{"formula": "La3C3Cl2", "sg": "P21/c, #14", "xc": "r2SCAN", "single-crystal elastic constant C11 [GPa]": 105, "single-crystal elastic constant C12 [GPa]": 43.0, "single-crystal elastic constant C13 [GPa]": 31.5, "single-crystal elastic constant C22 [GPa]": 98.8, "single-crystal elastic constant C23 [GPa]": 29.3, "single-crystal elastic constant C33 [GPa]": 91.5}
{"formula": "MgAs2Te4", "sg": "R-3m", "xc": "r2SCAN+rVV10", "single-crystal elastic constant C11 [GPa]": 89.5, "single-crystal elastic constant C12 [GPa]": 26.0, "single-crystal elastic constant C13 [GPa]": 21.0, "single-crystal elastic constant C33 [GPa]": 37.7, "single-crystal elastic constant C44 [GPa]": 17.2, "single-crystal elastic constant C14 [GPa]": 6.2}
{"formula": "CaPt2ZnSi", "sg": "P4/nmm, #129", "xc": "r2SCAN", "remark": "elastically unstable", "single-crystal elastic constant C11 [GPa]": 155, "single-crystal elastic constant C12 [GPa]": 77.9, "single-crystal elastic constant C13 [GPa]": 117, "single-crystal elastic constant C33 [GPa]": 186, "single-crystal elastic constant C44 [GPa]": 41.3, "single-crystal elastic constant C66 [GPa]": -5.3}
{"formula": "Y3ZnGa", "sg": "Cmcm, #63", "xc": "r2SCAN", "single-crystal elastic constant C11 [GPa]": 115, "single-crystal elastic constant C12 [GPa]": 46.1, "single-crystal elastic constant C13 [GPa]": 25.7, "single-crystal elastic constant C22 [GPa]": 84.6, "single-crystal elastic constant C23 [GPa]": 43.3, "single-crystal elastic constant C33 [GPa]": 111}